Calculations on Ge6H14O5 (space group C2) (at 3 GPa) with HSE06+D3 (remark: doubtful) yield an orientationally averaged effective hole mass (harmonic average) of 1.519 m₀.